formula & symmetry & case & functional & calculated E_g (direct) [eV] \\
\hline
ordered Ge₀.₁₂₅Si₀.₈₇₅C & P-4m2 & at the lattice parameters of SnSi₇C₈ & optB88-vdW & 1.549 \\